Simulation summary

r2SCAN on HSE06 geometries gives a Mo-for-Ti substitution (MoTi) in antiferrodistortive strontium titanate (charge 0, spin 1, about C4h symmetry, nucleus: Mo with 6 O at 1.96 to 2.02 Å, part of the defect and with the most spin) (remark: not checked against measurements; some of the distortion may be the host's own) a molybdenum-95 NQCC of 2.09 MHz.